DFT results

According to HSE06, a Ga vacancy near the interface of pseudomorphic Al0.25Ga0.75N on GaN(0001) (6.1 Å into the Al0.25Ga0.75N from interface 2, the N face, (000-1), of GaN against Al0.25Ga0.75N, at a site bonded to 4 N) (remark: one site in one model; a metastable level; a broken-symmetry spin state; this method missed its lab check) has a vertical CTL from q = +1 to q = 0 with respect to the GaN VBM of 0.97 eV, an energy gained by relaxing the defect in charge state 0 from the geometry of charge state +1 of 0.37 eV, a vertical CTL from q = 0 to q = +1 with respect to the GaN VBM of 0.24 eV, an energy gained by relaxing the defect in charge state +1 from the geometry of charge state 0 of 0.36 eV and a configuration coordinate displacement ΔQ for the +1/0 transition of 1.4 amu^½ Å.